First-principles data

According to PBEsol, Sn at the Σ5 (210)[001] symmetric tilt grain boundary in bcc W (1.11 solute atoms per nm²) (remark: the same calculation in r2SCAN missed its lab check) has a segregation energy from its most stable site in bulk W (negative if bound) (most stable site) of -1.21 eV.